compound & symmetry & case & theory & remark & energy of substitution [eV] \\
\hline
Mo2SSeTe2 & - & substitutional Cl on the Se site in a sheet, 1 in 6 & HSE06 & doubtful: it includes the strain energy of another functional's geometry & 1.25 \\
Nb$_{2}$AlC MAX phase & #194 & La substitutional on Nb, 1 out of 16 & r²SCAN+D3(BJ)+SOC & doubtful: it includes the strain energy of another functional's geometry & 3.16 \\